DFT results

HSE06 gives In3GaAs4 (space group Amm2) a formation energy from the elements of -0.30 eV/atom.
PET-MAD-S 1.6 (machine-learned potential) predicts that Ag8In2Sn (space group C2/m) has a formation energy from the elements of 0.00 eV/atom.
BEEF-vdW predicts that Ti3Pt2NiSi3 (space group Imm2) (remark: doubtful: it includes the strain energy of another functional's geometry) has a formation energy from the elements of -0.78 eV/atom.
r2SCAN predicts that SrAu2Zn2 (space group I4/mmm) has a formation energy from the elements of -0.56 eV/atom.
WC gives YScIn2N4 (space group I-4m2) (remark: doubtful: it includes the strain energy of another functional's geometry) a formation energy from the elements of -1.06 eV/atom.
PET-OMat-S (machine-learned potential) predicts that Mn2CrCo6Ge3 (space group C2/m) has a formation energy from the elements of -0.15 eV/atom.
r2SCAN gives W2C3 (space group Imm2) a formation energy from the elements of 0.73 eV/atom.
PET-OMat-S (machine-learned potential) predicts that Ba2MgBi2 (space group Ibam) has a formation energy from the elements of -0.79 eV/atom.
r2SCAN+D3(BJ) gives Sc2TeSeCl2 (space group C2/c) a formation energy from the elements of -2.02 eV/atom.
HSE06 gives RbKCu2H4 (space group F-43m) a formation energy from the elements of -0.12 eV/atom.
MACE-MPA-0 (machine-learned potential) predicts that Y3Ag2Al7 (space group R-3m) has a formation energy from the elements of -0.45 eV/atom.
PBEsol predicts that TiPd3Zn2 (space group P4/mmm) has a formation energy from the elements of -0.59 eV/atom.